Computed values

LAK on r2SCAN geometries run on amorphous oxide of Ga and Zn in the atomic ratio 5:1, O atom (bonded to 3 Ga at 1.87 to 1.94 Å), undefected host, quenched structure no. 6 (remark: such values missed their lab check; a learned potential made the glass) finished: oxygen-17 quadrupolar coupling C_Q = 5.72 MHz
rev-vdW-DF2 run on diffusion of subsurface F toward the Si-terminated C54-TiSi₂(111) surface, axes a < b < c, the most weakly bound atom of an adsorbed layer of 4.4 F atoms/nm² (3 per cell), with the others left on the surface, from its most stable site up to 2.15 Å deep to that on the surface (remark: not checked against measurements; the clean surface is partly reconstructed; a lower route may have been missed; the saddle leads to a state with another adatom moved; not the effective barrier, as the route passes a lower minimum that would trap the atom) finished: saddle-point energy relative to the initial site, ZPE not included = 0.02 eV
HISS run on low quartz (SiO₂), phosphorus dopant on a silicon site complexed with a tin dopant on a silicon site, spin-polarized, total moment 1 μB at charge state 0 and 0 μB at charge state -1, not the lowest-energy structure but a metastable one at charge state -1 (remark: such barriers missed their lab check, and real ones can be far lower) finished: classical electron trapping barrier from configuration-coordinate potential energy curves, defect charge 0 before capture = 0.27 eV, Marcus barrier for electron capture in charge state 0 = 0.23 eV
hybrid DFT (HSE06) run on interstitial H near the Al₂SiO₅/GaN(0001) interface, 3.9 Å into GaN, measured from its Ga-face (0001) junction with Al₂SiO₅ (interface 1), N coordination 1 at defect charge +1, Ga coordination 3 at defect charge -1 (remark: one site in one model; one charge is only metastable; the H stays a proton, with its electrons on the stack's own atoms; this method missed its lab check; includes rebonding) finished: vertical charge transition level above the GaN VBM (charge 0 → +1) = 2.29 eV, structural relaxation energy after vertical charging, q = 0 to q = +1 = 1.23 eV, ΔQ (+1/0) = 8.9 amu^½ Å
TASK on r2SCAN geometries run on heavily doped ZnTe (F-43m) with 1.56% substitution of Zn by Na ([Na] = 2.8×10²⁰ cm⁻³), ordered neutral dopants, r2SCAN+rVV10 lattice parameters of the pristine host, spin-orbit coupling neglected (remark: the same calculation in HSE06 missed its lab check) finished: band-filling shift of the absorption edge for as many holes in the rigid bands of the dopant-free host = 0.199 eV, optical effective mass m*_opt (undoped host, rigid bands, same hole concentration) = 0.507 m0, unscreened intraband plasma energy ħω_p of the dopant-free host with the Fermi level rigidly shifted to the same hole density = 0.869 eV
DFT (r2SCAN) run on single F-for-O substitution in amorphous-phase InGaZnO₄, oxygen position formerly bound to gallium (1.81 Å), zinc (2.00 Å) and indium (2.10 Å) (remark: a learned potential made the glass; not checked against measurements; one site in one model) finished: Fermi level, counted upwards from the conduction band minimum, at which the ion takes two electrons and parts into a neutral O vacancy and a distant ion (charge +1) = 0.60 eV
r2SCAN+rVV10 run on clean α-Al₂O₃(0001) slab, F atom (bonded to C, and to Al of the surface) of intact adsorbed CH3F, surface concentration Γ = 0.73 nm⁻² finished: length of the F–C bond = 1.46 Å, F(adsorbate)-Al(surface) bond distance = 1.89 Å, height above the topmost non-hydrogen atom of the adsorbate-free surface = 2.1 Å
TASK run on near-interfacial V_Si center in a Si₃N₄-on-Si(111) stack, site with 4 bonded Si neighbours, 7.0 Å into Si from interface 1 (remark: one site in one model; one charge is only metastable; a nearby site is lower; a lower state of another sort isn't counted; not converged with the cell's size; the same calculation in HSE06 missed its lab check) finished: E_t − E_v (-1/-2), Si = 1.02 eV
LAK with a full core hole on r2SCAN geometries run on amorphous In-Ga-Zn-O (In:Ga:Zn = 1:4:1), hydroxyl's O at interstitial H (charge +1) (remark: such values missed their lab check; a learned potential made the glass; some sites include a lasting rearrangement of the glass) finished: chemical shift of the O K-edge NEXAFS onset from the same atom's defect-free value, mean across the 6 sites with 1 In and 1 Ga in the first coordination shell = 2.02 eV, chemical shift of the O K-edge NEXAFS onset from the same atom's defect-free value, mean across the 3 sites with 1 In and 2 Ga in the first coordination shell = 1.91 eV, O K-edge NEXAFS onset shift from the defect-free reference at the same atom, averaged over 4 sites with 1 In, 1 Ga and 1 Zn nearest neighbors = 2.02 eV, O K-edge absorption centroid shift relative to the same atom without the defect, averaged over 32 sites = 0.90 eV, O K-edge XAS center-of-mass shift relative to the same atom with no defect (bottom of the range over 32 sites) = 0.24 eV, ΔE_centroid (O K-edge XAS, same atom with defect minus without, max over 32 sites) = 1.55 eV
binary-encounter-Bethe (BEB) theory on G0W0 levels//ωB97X-D3(BJ) run on gaseous Mo(CO)4(NH3), name: amminetetracarbonylmolybdenum (remark: not checked against measurements) finished: Maxwellian-averaged ionization rate coefficient at an electron temperature of 2 eV = 1.5e-15 m³/s, Maxwellian-averaged ionization rate coefficient at an electron temperature of 3 eV = 7.8e-15 m³/s, Maxwellian-averaged ionization rate coefficient at an electron temperature of 5 eV = 3.7e-14 m³/s, Maxwellian-averaged ionization rate coefficient at an electron temperature of 10 eV = 1.6e-13 m³/s
LAK on r2SCAN geometries run on amorphous oxide of Ga and Zn in the atomic ratio 2:1, Zn atom (bonded to 4 O; 3.82 Å from the defect) at interstitial H (charge -1; as H on metal; nearest metals Ga at 1.6 Å, Ga at 2.0 Å, Ga at 2.5 Å, Ga at 3.1 Å and Zn at 3.4 Å) (remark: such values missed their lab check; a learned potential made the glass; usually not the lowest form at this charge) finished: zinc-67 quadrupolar coupling C_Q = -13.5 MHz
transition-state theory on RPBE with r2SCAN+rVV10's prefactor run on a single Ni adatom at a close-packed step of Au(100) (remark: the same calculation in r2SCAN+rVV10 missed its lab check on barriers) finished: downhill hop rate across the step edge, per path, 25 °C = 2.4e-05 s⁻¹, downhill hop rate across the step edge, per path, 100 °C = 0.072 s⁻¹, downhill hop rate across the step edge, per path, 250 °C = 660 s⁻¹, downhill hop rate across the step edge, per path, 400 °C = 100000 s⁻¹
LAK on r2SCAN geometries run on 4H-SiC (space group P6₃mc) with 1.56% of the Si atoms replaced by Tl (7.6×10²⁰ cm⁻³), periodic supercell, dopant charge state q = 0, h site next to 4 C, undoped r2SCAN cell parameters, site point group 3m, SOC not included (remark: not checked against measurements; another form is close in energy, and other methods may prefer it; one dopant per cell can't show mixed charge states) finished: no. of free carriers per dopant (host conduction or valence band) = 0.00
hybrid DFT (HSE06) run on beta-Ga₂O₃ [C2/m], oxygen vacancy complexed with an oxygen vacancy, charge +1, spin 1/2, on the O site with 3 Ga at a mean 1.91 Å and the O site with 3 Ga at a mean 1.87 Å, about C1 symmetry, nucleus: Ga with 5 O at 1.90 to 2.03 Å, 3.57 Å from the atom with the most spin (remark: this charge is never the stable one; the isotropic part lacks core polarization) finished: ⁶⁹Ga principal hyperfine coupling constant (smallest in magnitude) = 172 MHz, ⁶⁹Ga principal hyperfine coupling constant (second largest in magnitude) = 172 MHz, gallium-69 hyperfine parameter along the principal axis of strongest coupling = 206 MHz
LAK ΔSCF on r2SCAN geometries run on amorphous In-Ga-Zn-O (In:Ga:Zn = 3:2:1), O atom (of a hydroxyl; neighbours Zn at 2.04 Å (which has 5 O), Zn at 2.15 Å (3 O), In at 2.51 Å (6 O); H at 0.993 Å; 0.99 Å from the defect) at interstitial H (charge -1; as a hydroxyl; nearest metals Zn at 2.2 Å, Zn at 2.4 Å, Zn at 2.5 Å, In at 3.0 Å and In at 3.1 Å) (remark: a learned potential made the glass; the structure isn't a minimum in HSE06; it may ionize in a larger cell; metals trap two of the electrons, and in HSE06 such forms are almost never as stable as charge +1; without the cell's charged background, about 0.2 eV higher per unit of positive charge) finished: O 1s BE shift vs. mean O BE of the defect-free film = 0.60 eV
hybrid DFT (HSE06) run on one F atom replacing one O atom in amorphous In-Ga oxide (In:Ga atomic ratio 1:1), mean over 3 sites with 2 In + 1 Ga around the defect's anion (remark: a learned potential made the glass; not checked against measurements; a lower hop is often missed; one hop doesn't show how mobile it is) finished: lowest barrier to a single site-to-site hop of F, q = +1 = 0.91 eV